Simulation summary

HSE06-D3(BJ)//r2SCAN+rVV10 gives the reaction O-Ti(OEt)3* + H → O-Ti(OEt)2* + EtOH (ligand's removal by a hydrogen atom; following O-H* + Ti(OEt)4 → O-Ti(OEt)3* + EtOH; the grafted Ti is bonded to one O of the surface) on hydroxylated α-cristobalite SiO2(101) (single silanols, 4.9 OH/nm²) (1.63 nm² surface cell) a vacuum-referenced LUMO level of the slab after the step and desorption of any gaseous product of -1.26 eV.